Calculations on Al1 In1 O3 (space group Pnma, orthorhombic) with r²SCAN yield a calculated bandgap of 3.40 eV. Calculations on TiBr<sub>2</sub> (titanium dibromide) (space group P6<sub>3</sub>/mmc, hexagonal) (without spin polarization) with HSE06+D3 yield a calculated bandgap of 0.96 eV.